Simulation summary

formula; symmetry; system; method; remark; effective mass of electrons [m0]
C₄H₁₀Cl₂N₁₀Zn; C2/c; +3.6% biaxial strain parallel to (001), zero out-of-plane strain; HSE06+D3; doubtful: two programs disagree under rVV10; 4.11
Pb4S3Te; C2/m; +1.5% uniaxial strain along [100]; GGA-PBEsol; doubtful: the gap is so narrow that the bands may be inverted; 0.12